First-principles data

With HSE06, we obtain for Sc_Ga in hexagonal GaN (in its lowest form at each charge) (remark: not checked against measurements) a relaxation volume (charge 0) of 5.6 Å³, a slope of the formation energy with tensile biaxial strain in the (001) plane (charge 0) of -134 meV/% and a slope of the formation energy with tensile strain under uniaxial stress along [100] (charge 0) of -45 meV/%.
With r2SCAN with a full core hole, we obtain for an O atom (neighbours Ga at 1.92 Å (which has 5 O), Ga at 1.96 Å (3 O), Ga at 2.03 Å (5 O), Ga at 2.10 Å (5 O); 3.53 Å from the defect) at an O vacancy (charge 0; the missing O was bonded to 3 Ga; nearest metals Ga at 1.2 Å, Ga at 1.9 Å, Ga at 2.5 Å, Ga at 3.3 Å and Ga at 3.4 Å) in glassy Ga2O3 (remark: such values missed their lab check; a learned potential made the glass; includes a lasting rearrangement of the glass) a shift of the onset of the O K-edge absorption (relative to the same atom without the defect) of 0.51 eV and a shift of the centroid of the O K-edge absorption (relative to the same atom without the defect) of 0.18 eV.